Calculated properties

formula; space group; system; functional; average P–Ga bond length over 3 bonds to the defect P [angstrom]
wurtzite GaN; P63mc; P on N's site next to P on N's site, charge +2, Cs symmetry; HSE06 at r2SCAN's lattice; 2.260